rev-vdW-DF2 run on H adatom on Mo(321) precovered with 16.2 Si atoms per nm², surface cell area 1.11 nm² finished: Bader net charge Q_ads = -0.61 e, change in surface work function after adsorption = -0.09 eV, wavenumber of the stiffest harmonic adsorbate mode = 2041 cm-1